DFT results

Crystal & Space group & Method & DOS near E$_{F}$ (about ±0.2 eV) [states/eV per atom] \\
\hline
CaScPt$_{2}$Al & I$\bar{4}$m2, No. 119 & WC & 0.549 \\